Computed values

Within r2SCAN meta-GGA, GeSi$_3$ in P$\bar{4}$m2 is found to have a mean coefficient of linear thermal expansion at 1000 K of 4.9 10⁻⁶/K and a mean coefficient of linear thermal expansion at 1300 K of 5.0 10⁻⁶/K.

InGa$_3$Sb$_4$ in P$\bar{4}$3m was studied in r2SCAN+rVV10, where its mean coefficient of linear thermal expansion at 1000 K equals 7.0 10⁻⁶/K and its mean coefficient of linear thermal expansion at 1300 K equals 7.0 10⁻⁶/K.

Zr$_3$Zn$_3$N in Fd$\bar{3}$m was studied in r2SCAN meta-GGA, where its mean coefficient of linear thermal expansion at 100 K equals 6.6 10⁻⁶/K, its mean coefficient of linear thermal expansion at 200 K equals 9.4 10⁻⁶/K, its mean coefficient of linear thermal expansion at 300 K equals 10.4 10⁻⁶/K, its mean coefficient of linear thermal expansion at 400 K equals 10.9 10⁻⁶/K, its mean coefficient of linear thermal expansion at 500 K equals 11.2 10⁻⁶/K and its mean coefficient of linear thermal expansion at 700 K equals 11.5 10⁻⁶/K.

BaSrO$_2$ in R$\bar{3}$m was studied in r2SCAN meta-GGA, where its mean coefficient of linear thermal expansion at 1000 K equals 14.8 10⁻⁶/K.

Within r2SCAN meta-GGA, ZnIn2SnO6 in R3 is found to have a mean coefficient of linear thermal expansion at 1000 K of 9.2 10⁻⁶/K and a mean coefficient of linear thermal expansion at 1300 K of 9.3 10⁻⁶/K.

Within r2SCAN meta-GGA, Sc3SnB in Pm-3m is found to have a mean coefficient of linear thermal expansion at 100 K of 5.4 10⁻⁶/K, a mean coefficient of linear thermal expansion at 200 K of 8.0 10⁻⁶/K, a mean coefficient of linear thermal expansion at 300 K of 9.0 10⁻⁶/K, a mean coefficient of linear thermal expansion at 400 K of 9.5 10⁻⁶/K, a mean coefficient of linear thermal expansion at 500 K of 9.8 10⁻⁶/K and a mean coefficient of linear thermal expansion at 700 K of 10.0 10⁻⁶/K.

Within r2SCAN meta-GGA, ZrFeP in Pnma is found to have a mean coefficient of linear thermal expansion at 100 K of 4.4 10⁻⁶/K, a mean coefficient of linear thermal expansion at 200 K of 7.5 10⁻⁶/K, a mean coefficient of linear thermal expansion at 300 K of 8.5 10⁻⁶/K, a mean coefficient of linear thermal expansion at 400 K of 8.9 10⁻⁶/K, a mean coefficient of linear thermal expansion at 500 K of 9.1 10⁻⁶/K and a mean coefficient of linear thermal expansion at 700 K of 9.2 10⁻⁶/K.

Within r2SCAN meta-GGA, L12 Mn3Ir in Pm-3m is found to have a mean coefficient of linear thermal expansion at 100 K of 7.0 10⁻⁶/K, a mean coefficient of linear thermal expansion at 200 K of 10.2 10⁻⁶/K, a mean coefficient of linear thermal expansion at 300 K of 11.1 10⁻⁶/K, a mean coefficient of linear thermal expansion at 400 K of 11.4 10⁻⁶/K, a mean coefficient of linear thermal expansion at 500 K of 11.6 10⁻⁶/K and a mean coefficient of linear thermal expansion at 700 K of 11.7 10⁻⁶/K.

Si$_5$O(PO$_4$)$_6$ in R$\bar{3}$ was studied in r2SCAN meta-GGA, where its mean coefficient of linear thermal expansion at 1000 K equals 6.4 10⁻⁶/K and its mean coefficient of linear thermal expansion at 1300 K equals 6.6 10⁻⁶/K.

Within r2SCAN+U, CoNbO4 in C2/m is found to have a mean coefficient of linear thermal expansion at 1300 K of 5.0 10⁻⁶/K.

V$_2$C in P$\bar{3}$m1 was studied in r2SCAN meta-GGA, where its mean coefficient of linear thermal expansion at 1000 K equals 7.1 10⁻⁶/K and its mean coefficient of linear thermal expansion at 1300 K equals 7.3 10⁻⁶/K.

ZnAlON in Pmc21 was studied in r2SCAN meta-GGA, where its mean coefficient of linear thermal expansion at 1000 K equals 7.3 10⁻⁶/K and its mean coefficient of linear thermal expansion at 1300 K equals 7.4 10⁻⁶/K.

hcp Sc in P6$_3$/mmc was studied in r2SCAN meta-GGA, where its mean coefficient of linear thermal expansion at 1000 K equals 11.0 10⁻⁶/K and its mean coefficient of linear thermal expansion at 1300 K equals 11.2 10⁻⁶/K.

BaGd$_2$O$_4$ in Pnma was studied in r2SCAN meta-GGA, where its mean coefficient of linear thermal expansion at 1000 K equals 11.3 10⁻⁶/K.

beta-NaFeO2-type ZnGeN$_2$ was studied in r2SCAN meta-GGA, where its mean coefficient of linear thermal expansion at 1000 K equals 6.9 10⁻⁶/K and its mean coefficient of linear thermal expansion at 1300 K equals 7.0 10⁻⁶/K.

Y$_6$Pt$_{13}$Al$_4$ in Im$\bar{3}$m was studied in r2SCAN meta-GGA, where its mean coefficient of linear thermal expansion at 100 K equals 6.3 10⁻⁶/K, its mean coefficient of linear thermal expansion at 200 K equals 8.1 10⁻⁶/K, its mean coefficient of linear thermal expansion at 300 K equals 8.6 10⁻⁶/K, its mean coefficient of linear thermal expansion at 400 K equals 8.8 10⁻⁶/K, its mean coefficient of linear thermal expansion at 500 K equals 8.9 10⁻⁶/K and its mean coefficient of linear thermal expansion at 700 K equals 9.0 10⁻⁶/K.

Ru2MnGe in Fm-3m was studied in r2SCAN meta-GGA, where its mean coefficient of linear thermal expansion at 100 K equals 4.9 10⁻⁶/K, its mean coefficient of linear thermal expansion at 200 K equals 7.7 10⁻⁶/K, its mean coefficient of linear thermal expansion at 300 K equals 8.4 10⁻⁶/K, its mean coefficient of linear thermal expansion at 400 K equals 8.7 10⁻⁶/K, its mean coefficient of linear thermal expansion at 500 K equals 8.9 10⁻⁶/K and its mean coefficient of linear thermal expansion at 700 K equals 9.1 10⁻⁶/K.

Within r2SCAN meta-GGA, Lu6IrO12 in R-3 is found to have a mean coefficient of linear thermal expansion at 100 K of 3.9 10⁻⁶/K, a mean coefficient of linear thermal expansion at 200 K of 6.5 10⁻⁶/K, a mean coefficient of linear thermal expansion at 300 K of 7.8 10⁻⁶/K, a mean coefficient of linear thermal expansion at 400 K of 8.4 10⁻⁶/K, a mean coefficient of linear thermal expansion at 500 K of 8.8 10⁻⁶/K and a mean coefficient of linear thermal expansion at 700 K of 9.1 10⁻⁶/K.

alpha-NbO$_2$ was studied in r2SCAN meta-GGA, where its mean coefficient of linear thermal expansion at 200 K equals 1.1 10⁻⁶/K, its mean coefficient of linear thermal expansion at 300 K equals 2.1 10⁻⁶/K, its mean coefficient of linear thermal expansion at 400 K equals 2.7 10⁻⁶/K, its mean coefficient of linear thermal expansion at 500 K equals 3.0 10⁻⁶/K, its mean coefficient of linear thermal expansion at 700 K equals 3.3 10⁻⁶/K and its mean coefficient of linear thermal expansion at 1000 K equals 3.5 10⁻⁶/K.

PtS in P4$_2$/mmc was studied in r2SCAN meta-GGA, where its mean coefficient of linear thermal expansion at 200 K equals 3.3 10⁻⁶/K, its mean coefficient of linear thermal expansion at 300 K equals 4.1 10⁻⁶/K, its mean coefficient of linear thermal expansion at 400 K equals 4.5 10⁻⁶/K, its mean coefficient of linear thermal expansion at 500 K equals 4.7 10⁻⁶/K, its mean coefficient of linear thermal expansion at 700 K equals 4.9 10⁻⁶/K and its mean coefficient of linear thermal expansion at 1000 K equals 5.0 10⁻⁶/K.

Within r2SCAN meta-GGA, face-centered cubic Pt is found to have a mean coefficient of linear thermal expansion at 100 K of 7.9 10⁻⁶/K, a mean coefficient of linear thermal expansion at 200 K of 9.4 10⁻⁶/K, a mean coefficient of linear thermal expansion at 300 K of 9.8 10⁻⁶/K, a mean coefficient of linear thermal expansion at 400 K of 10.0 10⁻⁶/K, a mean coefficient of linear thermal expansion at 500 K of 10.1 10⁻⁶/K and a mean coefficient of linear thermal expansion at 700 K of 10.3 10⁻⁶/K. Experimentally, it has a linear thermal expansion coefficient of 8.99 10⁻⁶/K (fcc, room temperature or 0-100 C mean).

Within r2SCAN+U, spinel Ni$_2$GeO$_4$ is found to have a mean coefficient of linear thermal expansion at 100 K of 1.6 10⁻⁶/K, a mean coefficient of linear thermal expansion at 200 K of 4.4 10⁻⁶/K, a mean coefficient of linear thermal expansion at 300 K of 6.0 10⁻⁶/K, a mean coefficient of linear thermal expansion at 400 K of 6.8 10⁻⁶/K, a mean coefficient of linear thermal expansion at 500 K of 7.3 10⁻⁶/K and a mean coefficient of linear thermal expansion at 700 K of 7.8 10⁻⁶/K.

La$_7$Mo$_7$O$_{30}$ in R$\bar{3}$ was studied in r2SCAN+U, where its mean coefficient of linear thermal expansion at 1000 K equals 9.4 10⁻⁶/K and its mean coefficient of linear thermal expansion at 1300 K equals 9.4 10⁻⁶/K.

Within r2SCAN meta-GGA, AgCd2GaS4 in Pmn21 is found to have a mean coefficient of linear thermal expansion at 100 K of 2.5 10⁻⁶/K, a mean coefficient of linear thermal expansion at 200 K of 5.7 10⁻⁶/K, a mean coefficient of linear thermal expansion at 300 K of 6.8 10⁻⁶/K, a mean coefficient of linear thermal expansion at 400 K of 7.2 10⁻⁶/K, a mean coefficient of linear thermal expansion at 500 K of 7.4 10⁻⁶/K and a mean coefficient of linear thermal expansion at 700 K of 7.6 10⁻⁶/K.

CaAl$_2$O$_4$ in P2$_1$/m was studied in r2SCAN meta-GGA, where its mean coefficient of linear thermal expansion at 1000 K equals 10.4 10⁻⁶/K and its mean coefficient of linear thermal expansion at 1300 K equals 10.6 10⁻⁶/K.

InAl$_7$N$_8$ in Cm was studied in r2SCAN meta-GGA, where its mean coefficient of linear thermal expansion at 200 K equals 1.8 10⁻⁶/K, its mean coefficient of linear thermal expansion at 300 K equals 3.2 10⁻⁶/K, its mean coefficient of linear thermal expansion at 400 K equals 4.2 10⁻⁶/K, its mean coefficient of linear thermal expansion at 500 K equals 4.8 10⁻⁶/K, its mean coefficient of linear thermal expansion at 700 K equals 5.4 10⁻⁶/K and its mean coefficient of linear thermal expansion at 1000 K equals 5.7 10⁻⁶/K.

Within r2SCAN meta-GGA, Rh in Fm-3m is found to have a mean coefficient of linear thermal expansion at 1000 K of 9.5 10⁻⁶/K and a mean coefficient of linear thermal expansion at 1300 K of 9.7 10⁻⁶/K.

Within r2SCAN meta-GGA, Mg3V2O8 in Cmce is found to have a mean coefficient of linear thermal expansion at 100 K of 2.5 10⁻⁶/K, a mean coefficient of linear thermal expansion at 200 K of 6.3 10⁻⁶/K, a mean coefficient of linear thermal expansion at 300 K of 8.2 10⁻⁶/K, a mean coefficient of linear thermal expansion at 400 K of 9.2 10⁻⁶/K, a mean coefficient of linear thermal expansion at 500 K of 9.8 10⁻⁶/K and a mean coefficient of linear thermal expansion at 700 K of 10.4 10⁻⁶/K.

ζ-Mn$_2$N was studied in r2SCAN meta-GGA, where its mean coefficient of linear thermal expansion at 100 K equals 6.0 10⁻⁶/K, its mean coefficient of linear thermal expansion at 200 K equals 11.1 10⁻⁶/K, its mean coefficient of linear thermal expansion at 300 K equals 13.2 10⁻⁶/K, its mean coefficient of linear thermal expansion at 400 K equals 14.2 10⁻⁶/K, its mean coefficient of linear thermal expansion at 500 K equals 14.6 10⁻⁶/K and its mean coefficient of linear thermal expansion at 700 K equals 15.0 10⁻⁶/K.

MnSiO$_3$ in P2$_1$/c was studied in r2SCAN+U, where its mean coefficient of linear thermal expansion at 1000 K equals 10.6 10⁻⁶/K.

Ta3Sn in Pm-3n was studied in r2SCAN meta-GGA, where its mean coefficient of linear thermal expansion at 100 K equals 5.7 10⁻⁶/K, its mean coefficient of linear thermal expansion at 200 K equals 6.8 10⁻⁶/K, its mean coefficient of linear thermal expansion at 300 K equals 7.1 10⁻⁶/K, its mean coefficient of linear thermal expansion at 400 K equals 7.2 10⁻⁶/K, its mean coefficient of linear thermal expansion at 500 K equals 7.3 10⁻⁶/K and its mean coefficient of linear thermal expansion at 700 K equals 7.3 10⁻⁶/K.

rock salt BaO in Fm$\bar{3}$m was studied in r2SCAN meta-GGA, where its mean coefficient of linear thermal expansion at 100 K equals 11.2 10⁻⁶/K, its mean coefficient of linear thermal expansion at 200 K equals 14.4 10⁻⁶/K, its mean coefficient of linear thermal expansion at 300 K equals 15.2 10⁻⁶/K, its mean coefficient of linear thermal expansion at 400 K equals 15.5 10⁻⁶/K, its mean coefficient of linear thermal expansion at 500 K equals 15.7 10⁻⁶/K and its mean coefficient of linear thermal expansion at 700 K equals 15.8 10⁻⁶/K. In experiments on BaO (Fm-3m), the linear thermal expansion coefficient is 12.8 10⁻⁶/K.